Computed values

At the r2SCAN level, tetragonal SrLaMg2Ru (P4/mmm) shows a real permittivity ε′ at 633 nm of 0.51 and an imaginary dielectric function ε_2(633 nm) of 8.0.
According to r2SCAN, tetragonal Pd12Sn3As (P4/mmm) has a real permittivity ε′ at 633 nm of -8.1 and an imaginary dielectric function ε_2(633 nm) of 35.